{"formula": "Mo2S2SeTe", "sg": "Cm", "xc": "r2SCAN+D3(BJ)", "remark": "doubtful", "electron band mass [mₑ]": 0.65}
{"formula": "ScInAlN3", "sg": "P3m1", "xc": "OFR2", "computed Eg (direct) [eV]": 2.389}